DFT results

At the DFT-PBEsol level, Zr2FePtSbAs [Cc] shows a mixing enthalpy with respect to I$\bar{4}$2d Zr$_2$FePtSb$_2$ and I$\bar{4}$2d Zr$_2$FePtAs$_2$ of 19.25 meV/atom.
According to DFT-r2SCAN, the (100) face of Pt$_2$AuGa$_2$ [P4/mbm, #127] (14.8 Å film) has a work function of 4.94 eV.